At the r²SCAN level, N on O's site in amorphous In-Zn oxide (In:Zn = 1:2) (at an O site originally bonded to Zn at 2.00 Å, In at 2.08 Å, Zn at 2.09 Å, In at 2.09 Å, Fermi level at the conduction band minimum, against ½N2 and ½O2) (remark: a learned potential made the glass; not checked against measurements, and a related check on crystals missed; one site in one model; may include the glass's own relaxation; a lower form of another sort isn't counted) shows a formation energy in charge state -1 of 4.30 eV.

At the r2SCAN ΔSCF on HSE06 geometries level, a Hf atom (bonded to 5 O at 1.95 to 2.42 Å and 1 F at 2.17 Å; bonded to the added F; 0.7 Å into the amorphous HfO2 from the interface) at an O vacancy with added F (charge +1; 1.2 Å into the amorphous HfO2 from the interface) in a stack of amorphous SiO2 with an amorphous HfO2 overlayer (remark: atoms' shifts narrowly missed their lab check; one small model of the interface; includes a wider rearrangement of the stack; the frozen core made Hf's shifts 21% too large in test molecules) shows a Hf 4f chemical shift from the average binding energy in the bulk-like region of the amorphous HfO2 in the absence of the defect of 0.53 eV.

At the r2SCAN+rVV10 level, antipolar Hf0.5Zr0.5O2 (orthorhombic, Pbca, No. 61) with site occupancies of 12.5% Ta (cation) and 6.25% N (anion) (fully relaxed Hf14Zr14Ta4O60N4 supercell, one special quasi-random structure) shows a cell volume divided by the number of cation sites of 32.98 Å^3.

At the HSE level, a normal near-interfacial Si-Si bond (Cl added) in SiO2-on-Si(001) model 3 (1.6 Å from interface 1 on the Si side) (remark: one site in one model; the passivant doesn't stay bonded at the defect; its depth differs with its charge; not checked against measurements) shows a binding energy relative to an isolated Cl atom with the Fermi level at the Si conduction band minimum (positive = bound) of 1.79 eV.

At the optB88-vdW//rev-vdW-DF2 level, the reaction SiI3CH3* → CH3* + SiI3* on Si-terminated hexagonal MoSi2(10-11) (remark: not checked against measurements; the surface itself rearranges; an adsorbate has partly split) shows an energy of reaction with all species adsorbed separately of -0.75 eV.

At the r2SCAN ΔSCF on r2SCAN+rVV10 geometries level, a surface O atom (bonded to 3 Hf, and to Ti of the adsorbate; 1.1 Å below the adsorbate-free surface's top heavy atom) beside the adsorbed product of the step O-H* + O-Ti(OiPr)3* → (O)2Ti(OiPr)2* + iPrOH (earlier: Ti(OiPr)4 binds at O-H and loses OiPr as iPrOH) on hydroxyl-covered monoclinic HfO2(-111) with OH densities of 2.3 nm⁻² (terminal) and 2.3 nm⁻² (bridging) (adsorbed at an areal density of 0.76/nm²) (remark: its lab check passed, but had no case like this; the product may have lower forms) shows an O 1s core-level binding energy (CLBE, from the surface's pre-adsorption vacuum level, aligned to one measured peak) of 535.18 eV, a XPS chemical shift of O 1s from the substrate component of -0.02 eV, an O 1s initial-state shift vs. the substrate line of 0.05 eV and a final-state relaxation term in BE(O 1s) − BE(substrate O 1s) of -0.07 eV.

According to RPBE//rev-vdW-DF2, the reaction Ir(C2H4)2(Cp)* → Ir(cyclo[CCHCHCHCH])(C2H4)2* + H* on Ir(211) (remark: the barrier may be far too high, as the path may not begin at the reactant's lowest pose; it probably has a faster way to split) has an apparent activation barrier, referenced to the gas-phase reactant of -0.93 eV.

According to r2SCAN+rVV10, the reaction Zn(C2H5)2(g) + H* → ZnC2H5* + C2H6(g) (exchange with a surface group; the molecule's C atom bonds to the surface group's H atom, and the rest of the molecule stays on the surface) at a surface N atom on H-covered GaN(000-1) (H on three top atoms in four, 1.05 nm² cell) has a zero-point energy correction to the activation energy from the adsorbed state of -0.11 eV, a zero-point vibrational energy (ZPVE) correction to the TS energy, relative to the separated reactants of -0.10 eV, a ΔZPE_ads before reaction of 0.01 eV and a difference in zero-point energy between the separated products and the separated reactants (products minus reactants) of -0.01 eV.

According to HSE, a Si dangling bond (backed by two Si and one O) with added OH near the interface of HfSiO4 on Si(001) (0.6 Å into the Si from interface 2, the lower (001) face of Si against HfSiO4) (remark: one site in one model; shallow levels aren't counted; a lower structure may be missing) has a stable charge q for EV ≤ EF ≤ EC of Si of 0.00 e.

According to DD-RSH-CAM, arsenic incorporated on the carbon sublattice (AsC) in B4C (space group Cm, no. 8) (Wyckoff 2a site, 6-fold coordinated by B, mean neighbour distance 1.74 Å) (remark: a charge may not be stable; a further charge may be stable; this method missed its lab check) has a lowest stable defect charge state of -3 e.

At the r2SCAN+rVV10 level, one H2 molecule in vitreous GeSe2 (single-cell bottleneck, center-to-nearest-atom distance 2.29 Å in the pristine glass, closest approach 2.49 Å between H and Se, evaluated at the transition state) (remark: a learned potential made the glass) shows an atoms-in-molecules (AIM) net molecular charge of -0.03 e, a guest molecule bond length of 0.749 Å, a displacement of the most displaced atom of the amorphous host of 0.44 Å and a strain energy E_strain of the host glass of 0.19 eV.

According to r2SCAN ΔSCF, a Si atom (bonded to 3 O at 1.65 to 1.67 Å and 1 N at 1.65 Å; bonded to the added N; 5.4 Å into the amorphous SiO2 from the electrode's outer plane) at N on O's site (4.4 Å into the amorphous SiO2 from the electrode's outer plane) in a stack of amorphous SiO2 sandwiched between Ru(0001) electrodes with 1.1 additional O atoms/nm² (remark: atoms' shifts narrowly missed their lab check; one small model of the interface; the oxide's binding energies are probably too high) has a Si 2p core-electron binding energy (CEBE) from the Fermi level, with one-line calibration to experiment of 101.17 eV.

According to r2SCAN+rVV10 on r2SCAN geometries, one impact of a neutral 50 eV Ar atom on O/Mo(110) (2×1), θ = 0.5 ML, threefold-hollow adsorption (incident at 75° from the normal, on a line that passes 1.74 Å from O 1.1 Å above the top and 1.92 Å from O 1.1 Å above the top, slab at 0 K, at the moment of the greatest force on the projectile) (remark: not checked against measurements; one trajectory, not a mean) has a relative potential energy (reference: substrate at rest, projectile far from the surface) of 7.16 eV.

At the r2SCAN+rVV10//rev-vdW-DF2 level, the elementary step AlI3(ads) + CuI(ads) → AlI4(ads) + Cu(ads) on θ-CuAl2(101) (Al/Cu termination) (remark: the same calculation in rev-vdW-DF2 missed its lab check; further bonds break past the saddle; the top lies below the separated reactants or products) shows a reaction barrier referenced to the separately adsorbed reactants of 0.53 eV.

According to PBEsol (partly with r2SCAN force constants) + T-matrix and Boltzmann transport, arsenic incorporated on the oxygen sublattice (AsO) in baddeleyite (ZrO2) (O_3c site, defect charge +5, As relaxed to an interstitial-like position next to the vacated site, n_def = 1×10²⁰ cm⁻³, T = 300 K, single-mode RTA without scattering by free carriers) (remark: the same calculation in r2SCAN missed its lab check on dopants that give free carriers; the defect's scattering is probably a little low; the host's anharmonic force constants fit less well than usual) has an upper cutoff frequency for 50% of the cumulative phonon thermal conductivity of 2.6 THz and a phonon mean free path ℓ at which the normalised accumulated κ is 50% of 14 nm.

At the LAK on r2SCAN geometries level, a Zn atom (bonded to 4 O at 1.89 to 2.06 Å) in a-In–Ga–Zn–O with cation ratio In:Ga:Zn = 4:1:1 (melt-quench model no. 7, without defects) (remark: such values missed their lab check; a learned potential made the glass) shows a ⁶⁷Zn NQCC (C_Q) of 24.1 MHz.

At the HSE level, Be on Ga's site next to Ca on Ga's site in β-Ga2O3 (space group C2/m) (charge -1, spin 1/2, on the Ga site with 4 O at a mean 1.84 Å and the Ga site with 6 O at a mean 2.00 Å, about C1 symmetry, nucleus: O with 1 Be at 1.73 Å, 1 Ga at 2.06 Å and 1 Ca at 2.33 Å, with the most spin) shows an a_iso(¹⁷O) of -47.7 MHz, an electron–nuclear dipolar coupling constant T for ¹⁷O (A∥ = A_iso + 2T) of -126 MHz, an eQV_zz/h at the ¹⁷O nucleus of -14.4 MHz, a η of 0.51, a spin-up minus spin-down electron count in the atom's Voronoi cell of 0.856 electrons and a spin-up minus spin-down s occupation in the atom's PAW sphere of 0.012 electrons.

At the r2SCAN on r2SCAN+rVV10 geometries level, the reaction Si-O + CH3OH → Si-OCH3 + H-O of one molecule with one Si-O bond in borophosphosilicate glass (Si28B6P4O75, B:P:Si = 3:2:14) (at one 1.63 Å bond in a linkage with Si–O–P angle 151°, chosen for a low saddle-point energy, nearest neighbours 4 O for the attacked Si and 1 P plus 1 Si for the leaving O) (remark: not checked against measurements; the glass is a bond-switching model) shows an energy of the molecular precursor state relative to the gas-phase molecule plus the empty glass of -0.27 eV.

At the HSE level, zinc incorporated on the silicon sublattice (ZnSi) in 3C-SiC (space group F-43m, no. 216) (3C polytype, charge +1, spin 3/2, about Td symmetry, nucleus: Si with 4 C at 1.87 to 1.89 Å, 1.87 Å from the atom with the most spin, mean of 12 alike) shows a spin-up minus spin-down electron count in the atom's Voronoi cell of 0.006 electrons, a spin-up minus spin-down s occupation in the atom's PAW sphere of -0.003 electrons, an integrated p spin density inside the atomic PAW sphere of -0.002 electrons and a d-projected spin magnetization within the atom's PAW sphere of 0.009 electrons.

At the rev-vdW-DF2 level, the band of the antisymmetric deformation of CH3 bonded to N (the lower in wavenumber of 2 such; one mode per cell) at the reacting site before the step O-Hf(NEtMe)(OH)2* + H2O → O-Hf(OH)3* + HNEtMe (earlier: Hf(NEtMe)4 binds at O-H and loses NEtMe as HNEtMe, then H2O replaces the grafted group's NEtMe with OH, releasing HNEtMe (twice)) on (101) surface of α-cristobalite SiO2 with 4.9 Q³ silanols/nm² (simulation cell of 1.6 nm²) (remark: not checked against measurements) shows an IR intensity per cell with the field normal to the surface of 2.2 km/mol.

According to HSE, a dangling bond on a Ga atom bonded to three As, with Cl added, near the interface of HfO2 on GaAs(110) (0.9 Å into the GaAs from interface 2, lower (110) face of GaAs against HfO2) (remark: one site in one model; the passivant also bonds to other atoms) has a M_tot (spin) for charge state 0 of 0.00 μB, a closest-neighbor bond length of the Cl atom, to Ga, charge state 0 of 2.248 Å and a partial charge of the chlorine atom from intrinsic atomic orbitals, charge state 0 of -0.28 e.

According to PBEsol on r2SCAN geometries, vacancy-mediated migration of silver in IrO2 (iridium oxide) (space group P42/mnm, no. 136) (Ir sublattice, paired with V_Ir, rich limits at the elemental references or the onset of spontaneous vacancy formation, other compounds not considered) (remark: the same calculation in r2SCAN missed its lab check; a structure wasn't relaxed in its final electronic state; diffusion in real samples may be far faster) has an activation energy of diffusion with equilibrium vacancies, Ir-rich of 7.49 eV and an activation energy of diffusion with equilibrium vacancies, O-rich of 4.83 eV.

According to G0W0 from r2SCAN + r2SCAN+rVV10 relaxation energies, iridium incorporated on the germanium sublattice (IrGe) in ordered GeSe0.75S0.25 (space group P-1, no. 2) (ordered alloy, Wyckoff 2i, site coordination 1 S + 2 Se, d_avg = 2.53 Å) (remark: spin-orbit coupling matters here, and is left out; less sure for a partly filled d or f shell; a charge may not be stable; not converged with the cell's size; not checked against measurements) has a charge-state transition level (0/+) referenced to the VBM of 0.69 eV, an acceptor ionization energy (−/0) of 0.80 eV, a charge-state transition level (2−/−) referenced to the VBM of 1.24 eV and a charge-state transition level (3−/2−) referenced to the VBM of 1.26 eV.

At the r2SCAN molecular dynamics level, one impact of a neutral 50 eV Ar atom on Si(100)-(2×1), with one F on each dimer atom (incident along the normal, aimed at a point 0.1 Å from the highest Si atom, on a line that passes 0.59 Å from F 1.5 Å above the top and 0.10 Å from Si at the top, slab at 0 K, depths below the host's highest atom, negative above it) (remark: one trajectory, not a mean) shows a projectile depth after 25.8 fs of -1.61 Å, a projectile depth after 34.4 fs of -1.09 Å, a projectile depth after 73.3 fs of -0.36 Å, a projectile depth after 114.2 fs of -0.52 Å, a projectile depth after 149.9 fs of -1.10 Å and a projectile depth after 203.9 fs of -2.20 Å.

At the GGA-PBEsol level, Mg at the Σ5 (310)[001] symmetric tilt grain boundary in fcc Rh (one solute atom per 0.91 nm²) (remark: only its sign in r2SCAN was checked against measurements) shows a change in Griffith work of interfacial separation per solute atom (Rice-Wang, negative if embrittling), solute at the energetically preferred site on either fracture surface of -0.86 eV.

At the rev-vdW-DF2 level, CH3* on Al-terminated RuAl(100) at a preadsorbed EtCp coverage of 2.5 nm⁻² (A = 1.61 nm²) (remark: the layer rearranges into a higher form than its reference, and a lower one may exist; the search may have missed a lower arrangement of the layer) shows a net Bader charge of the adsorbate of -0.78 e, a ΔΦ (after minus before adsorption) of 0.15 eV and a highest harmonic wavenumber of the adsorbate of 2999 1/cm.

At the r2SCAN+rVV10 level, a ferroelectric Pca2_1 HfO2(001) film sandwiched between Ti-terminated TiN(111) electrodes under short-circuit conditions (8 cation planes thick, rock-salt TiN strained to fit the film, abrupt single-domain model, polarization counted from cubic fluorite, with 1/2 F added for each outermost cation at its top interface, polarized toward the top interface, at the interface that the polarization points toward) (remark: not checked against measurements) shows a density of atomic contacts across the interface between film-side Hf and electrode-side Ti of 26.7 per nm², a minimum Hf(film)–Ti(electrode) interatomic distance d_min of 2.83 Å and a ⟨d⟩ of Hf(film)–Ti(electrode) contacts of 3.33 Å.

At the LAK on r2SCAN geometries level, an O atom (bonded to 1 Ga and 3 Zn at 1.87 to 2.12 Å) in amorphous Ga-Zn oxide (Ga:Zn = 1:1) (defect-free, quenched sample 8) (remark: such values missed their lab check; a learned potential made the glass) shows a ¹⁷O quadrupolar coupling constant C_Q of 2.29 MHz.

According to RPBE, Cl at the Σ5 (210)[001] symmetric tilt grain boundary in bcc W (one solute atom per 0.90 nm²) (remark: the same calculation in r2SCAN missed its lab check) has a minimum segregation energy over all sites, relative to a substitutional site in bulk W (negative if bound) of -2.92 eV.

According to r2SCAN+rVV10 on rev-vdW-DF2 geometries, an ordered monolayer of the carboxylic acid C9H18O2 (R-COOH → RCOO* + ½ H2, R = octyl) on pristine Re(0001) (remark: not checked against measurements; a small difference, which magnifies errors) has an energy change per molecule added on taking the packing density from 3.81 to 4.36 per nm² (negative if energy is released) of -2.2 eV and an energy change per molecule added on taking the packing density from 4.36 to 5.08 per nm² (negative if energy is released) of -2.0 eV.

According to r²SCAN, an In atom (bonded to 5 O; 2.69 Å from the defect) at interstitial H (charge -1; as a hydroxyl; nearest metals In at 2.3 Å, In at 2.7 Å, In at 2.7 Å, In at 2.8 Å and In at 3.1 Å) in amorphous-phase In2O3 (remark: such values missed their lab check, which had only other elements; a learned potential made the glass; it may ionize in a larger cell; metals trap two of the electrons, and in HSE06 such forms are almost never as stable as charge +1; includes a lasting rearrangement of the glass) has a ¹¹⁵In quadrupole coupling C_Q (eQV_zz/h) of 161 MHz and a quadrupole asymmetry parameter η of 0.86.

At the HISS level, a C dangling bond (backed by three C, a C on a Si site of the top layer) with added SH near the interface of SiO2 on the polar faces of 4H-SiC (model 4) (1.1 Å from the SiO2/4H-SiC(0001) Si-face interface (interface 1), on the 4H-SiC side) (remark: one site in one model; a metastable level in HSE06; a lower structure may be missing; the passivant also bonds to other atoms; its rebonding leaves an atom further out short of a bond; its depth differs with its charge; the same calculation in HSE06 missed its lab check) shows an ε(+2/+1) − E_VBM, 4H-SiC of 0.22 eV.